{"compound": "GaS", "space_group": "P63/mmc", "method": "PET-OMat-S (machine-learned potential)", "remark": "doubtful: it includes the strain energy of another functional's geometry", "energy relative to the R-3m structure [meV/atom]": 335.8}
{"compound": "sodalite-type MgO", "method": "DFT-PBEsol", "energy relative to the R-3m structure [meV/atom]": 139.9}
{"compound": "Mg₃ZnO₄", "space_group": "No. 123", "method": "SevenNet-l3i5+D3(BJ) (machine-learned potential)", "energy relative to the R-3m structure [meV/atom]": -1.96}
{"compound": "CaGe₂", "space_group": "No. 139", "method": "PBE+D3(BJ)", "remark": "doubtful: it includes the strain energy of another functional's geometry", "energy relative to the R-3m structure [meV/atom]": 160.3}